Computed values

CdTe [No. 61], (100) slab, 7.8 Å thin film / LDA / electron affinity χ: 4.89 eV [measured: CdTe (zinc blende, F-43m): electron affinity = 4.3 eV]
Ru5V3 [No. 55], (100) slab, 7.8 Å thin film / HSE06 / work function φ: 4.14 eV